DFT results

DFT (PBEsol) run on ZrPtS4 (Imma) (remark: doubtful: it includes the strain energy of another functional's geometry) finished: heat of formation = -0.88 eV atom⁻¹